Calculated properties

formula & space group & case & method & remark & defect formation energy [eV] \\
\hline
Ca$_{5}$GaGe$_{2}$ & No. 140 & neutral vacant Ga site, 32-site supercell, all Δμ = 0 relative to the elemental phases & r²SCAN & - & 1.18 \\
BaSrPt & No. 156 & neutral vacant Ba site, 27-site supercell, all Δμ = 0 relative to the elemental phases & r2SCAN+SOC & doubtful: it includes the strain energy of another functional's geometry & 2.62 \\
KInO2 & R-3m & neutral K interstitial, 28-atom cell, from the pure elements & GGA-PBEsol & - & 4.19 \\
α-PbO2-type MnF$_{2}$ & - & neutral vacant F site, 24-atom host supercell, F-rich regime & GGA-PBEsol & - & 5.34 \\